Computed values

At the LDA level, tetragonal Mn2NiSi (I4/mmm) shows a bulk modulus K of 252 GPa. At the r²SCAN+rVV10 level, naphthalene (C10H8) shows an effective mass of electrons of 3.21 m_0. According to optB88-vdW, BaAuRhP2 (I-4m2) has a volume per atom of 21.6 Å^3/atom. According to AM05, hexagonal CoNiPd2 (P-6m2) (remark: doubtful: it includes the strain energy of another functional's geometry) has a formation energy from the elements of 0.11 eV atom⁻¹.